DFT results

PBEsol (partly with r2SCAN force constants) + T-matrix and Boltzmann transport run on wurtzite zinc oxide, Pd dopant on a Zn site, defect charge +1, spin moment 3 μB, concentration 1·10²⁰ cm⁻³, RTA solution at T = 300 K, neglecting scattering by free electrons and holes (remark: the same calculation in r2SCAN missed its lab check on dopants that give free carriers; the defect's scattering is probably a little low; leaves out scattering by the defect's spin or reorientation) finished: phonon frequency (below which 50% of the heat is carried) = 2.2 THz, phonon mean free path (below which 50% of the heat is carried) = 80 nm
PBEsol (partly with r2SCAN force constants) + T-matrix and Boltzmann transport run on alpha-gallium(III) oxide (R-3c, No. 167), C dopant on an O site, defect charge -1, spin moment 1 μB, 1×10²⁰ defects per cm³, 300 K, BTE-RTA, phonon-electron scattering not included (remark: the same calculation in r2SCAN missed its lab check on dopants that give free carriers; the defect's scattering is probably a little low; leaves out scattering by the defect's spin or reorientation; the change in the bonds probably reaches beyond the atoms calculated) finished: phonon frequency (below which 50% of the heat is carried) = 2.4 THz, phonon mean free path (below which 50% of the heat is carried) = 64 nm